{"compound": "tetragonal (P42/nmc) HfO2:Al with Al at a cation-site fraction of 6.25% and compensating V_O at an O-site fraction of 1.56%", "system": "+3% biaxial strain relative to the polar phase's (001) plane, lowest-energy orientation for this phase, one Hf30Al2O63 SQS cell", "method": "r2SCAN+rVV10", "remark": "not checked against measurements; the tetragonal cell is distorted, and is tetragonal only on average", "calculated band gap (counting any defect levels) [eV]": 4.61}
{"compound": "ZrO2:Y,Nb (3.12 and 3.12 cat%, respectively) in the monoclinic P21/c phase", "system": "unstressed, disorder represented by a single Zr30YNbO64 quasirandom cell", "method": "r2SCAN+rVV10", "remark": "not checked against measurements", "calculated band gap (counting any defect levels) [eV]": 3.53}
{"compound": "wurtzite-structure AlN with 50% of its cation sites occupied by Er", "system": "unstressed, disorder represented by a single Al24Er24N48 quasirandom cell", "method": "r2SCAN+rVV10", "remark": "the same calculation in HSE06 missed its lab check; 4f levels left out", "calculated band gap (counting any defect levels) [eV]": 2.82}
{"compound": "tetragonal (P42/nmc) ZrO2 with Ti on 12.5% of the cation sites", "system": "clamped to the polar phase's (001) plane at -2% biaxial strain, in its own lowest orientation, one quasi-random Zr28Ti4O64 cell", "method": "DFT-LDA", "remark": "not checked against measurements", "calculated band gap (counting any defect levels) [eV]": 2.95}
{"compound": "5-layer stack of WSe2 in AbA CaC AbA BaB AcA stacking", "system": "stacking listed bottom to top, anions in uppercase", "method": "optB86b-vdW", "remark": "not checked against measurements", "calculated band gap [eV]": 1.07}
{"compound": "antipolar orthorhombic (Pbca) Hf0.5Zr0.5O2 with Mo on 12.5% of the cation sites and compensating vacancies on 6.25% of the cation sites", "system": "stress-free, one quasi-random Zr14Hf12Mo4O64 cell", "method": "DFT (PBEsol)", "remark": "not checked against measurements", "calculated band gap (counting any defect levels) [eV]": 1.75}
{"compound": "yttrium–titanium co-doped tetragonal Hf0.5Zr0.5O2 (P42/nmc), on 6.25% and 3.12% of cation sites respectively, with 1.56% of O sites vacant as compensation", "system": "unstressed, disorder represented by a single Zr15Hf14Y2TiO63 quasirandom cell", "method": "HSE06 on r2SCAN+rVV10 geometries", "remark": "not checked against measurements", "calculated band gap (counting any defect levels) [eV]": 5.31}
{"compound": "wurtzite-structure GaN with 16.7% of its cation sites occupied by In", "system": "unstressed, disorder represented by a single Ga40In8N48 quasirandom cell", "method": "r2SCAN+rVV10", "remark": "the same calculation in HSE06 missed its lab check", "calculated band gap (counting any defect levels) [eV]": 1.77}
{"compound": "wurtzite-structure GaN with 4.17% of its cation sites occupied by Y", "system": "stress-free, single Ga46Y2N48 special quasirandom structure, collective polarization reversal through the hexagonal-BN-like intermediate", "method": "HSE06 on r2SCAN+rVV10 geometries", "calculated band gap (at the transition state) [eV]": 2.65}
{"compound": "antipolar Pbca phase of Hf0.5Zr0.5O2 with La substituted on 6.25% of the cation sites and 1.56% of the O sites vacant for charge compensation", "system": "-2% biaxial strain relative to the polar phase's (111) plane, lowest-energy orientation for this phase, one Hf15Zr15La2O63 SQS cell", "method": "DFT-LDA", "remark": "not checked against measurements", "calculated band gap (counting any defect levels) [eV]": 3.45}
{"compound": "polar orthorhombic (Pca21) Hf0.75Zr0.25O2 with Al on 12.5% of the cation sites and compensating vacancies on 3.12% of the O sites", "system": "unstressed, disorder represented by a single Hf21Zr7Al4O62 quasirandom cell", "method": "DFT (PBEsol)", "remark": "not checked against measurements", "calculated band gap (counting any defect levels) [eV]": 3.83}
{"compound": "wurtzite AlN with Sc on 16.7% of the cation sites", "system": "(0001) film at +1% biaxial strain, one quasi-random Al40Sc8N48 cell, uniform polarization reversal through the layered hexagonal structure", "method": "HSE06 on r2SCAN+rVV10 geometries", "calculated band gap (at the transition state) [eV]": 3.21}
{"compound": "polar orthorhombic (Pca21) ZrO2 with Si on 3.12% of the cation sites and uncompensated vacancies on 1.56% of the O sites", "system": "stress-free, one quasi-random Zr31SiO63 cell", "method": "r2SCAN+rVV10", "remark": "not checked against measurements", "calculated band gap (counting any defect levels) [eV]": 1.32}
{"compound": "monoclinic (P21/c) Hf0.5Zr0.5O2 with Gd on 12.5% of the cation sites and Ta on 12.5% of the cation sites", "system": "stress-free, one quasi-random Hf12Zr12Gd4Ta4O64 cell", "method": "HSE06 hybrid DFT", "remark": "not checked against measurements; 4f levels left out", "calculated band gap (counting any defect levels) [eV]": 5.04}
{"compound": "polar orthorhombic (Pca21) HfO2 with Al on 12.5% of the cation sites and F on 6.25% of the anion sites", "system": "stress-free, one quasi-random Hf28Al4O60F4 cell", "method": "HSE06 on r2SCAN+rVV10 geometries", "remark": "not checked against measurements; a more distorted form of the stress-free polar phase is lower", "calculated band gap (counting any defect levels) [eV]": 6.12}
{"compound": "perovskite BaSnO3", "system": "(001) film at +2% biaxial strain, space group P4/mmm", "method": "DD-PBE0 on r2SCAN+rVV10 geometries", "remark": "not checked against measurements", "calculated band gap [eV]": 2.43}
{"compound": "planar-constrained hexagonal h-GaN doped with Si on 12.5% of cation sites and charge-balanced by 4.17% cation vacancies", "system": "unstressed, disorder represented by a single Ga40Si6N48 quasirandom cell", "method": "DFT-LDA", "remark": "the same calculation in HSE06 missed its lab check", "calculated band gap (counting any defect levels) [eV]": 1.74}
{"compound": "polar orthorhombic (Pca21) HfO2 with In on 6.25% of the cation sites and compensating vacancies on 1.56% of the O sites", "system": "unstressed, disorder represented by a single Hf30In2O63 quasirandom cell", "method": "HSE06 on r2SCAN+rVV10 geometries", "remark": "not checked against measurements", "calculated band gap (counting any defect levels) [eV]": 5.07}
{"compound": "In-substituted anatase TiO2 with 2 In on the Ti sublattice and 1 vacancy on the O sublattice per 16 f.u.", "system": "most stable of the arrangements considered, mechanically free, symmetry Pm", "method": "DD-PBE0 on r2SCAN+rVV10 geometries", "remark": "not checked against measurements", "calculated band gap [eV]": 3.75}
{"compound": "antipolar Pbca phase of Hf0.5Zr0.5O2 with Y substituted on 18.8% of the cation sites and 4.69% of the O sites vacant for charge compensation", "system": "unstressed, disorder represented by a single Hf13Zr13Y6O61 quasirandom cell", "method": "HSE06 on r2SCAN+rVV10 geometries", "remark": "not checked against measurements; the antipolar phase is strongly distorted; a more distorted form of the stress-free antipolar phase is lower", "calculated band gap (counting any defect levels) [eV]": 5.37}
{"compound": "Dy-doped monoclinic Hf0.5Zr0.5O2 (P21/c) with Dy on 18.8% of cation sites and charge-compensating vacancies on 4.69% of O sites", "system": "unstressed, disorder represented by a single Hf13Zr13Dy6O61 quasirandom cell", "method": "HSE06 on r2SCAN+rVV10 geometries", "remark": "not checked against measurements; 4f levels left out", "calculated band gap (counting any defect levels) [eV]": 5.23}
{"compound": "rutile-type TiO2", "system": "(110) film clamped to the lattice of RhO2, space group Cmm2", "method": "HSE06 on r2SCAN+rVV10 geometries", "remark": "not checked against measurements", "calculated band gap [eV]": 3.54}
{"compound": "aluminum–cerium co-doped tetragonal Hf0.5Zr0.5O2 (P42/nmc), on 6.25% and 3.12% of cation sites respectively, with 1.56% of O sites vacant as compensation", "system": "unstressed, disorder represented by a single Zr15Hf14Al2CeO63 quasirandom cell", "method": "HSE06 hybrid DFT", "remark": "not checked against measurements; the tetragonal cell is distorted, and is tetragonal only on average", "calculated band gap (counting any defect levels) [eV]": 4.14}
{"compound": "Ca/Zr co-substituted wurtzite GaN with cation-site fractions of 4.17% Ca and 4.17% Zr", "system": "stress-free, single Ga44Ca2Zr2N48 special quasirandom structure, collective polarization reversal through the hexagonal-BN-like intermediate", "method": "HSE06 on r2SCAN+rVV10 geometries", "calculated band gap (at the transition state) [eV]": 2.61}